At the r2SCAN level, RbNa2Au3BiAs (R3m) (remark: doubtful) shows a me* of 0.15 m0.
According to BEEF-vdW, LaNi4Al2 (I4/mmm) has a DOS near EF (about ±0.2 eV) of 0.630 states/eV per atom.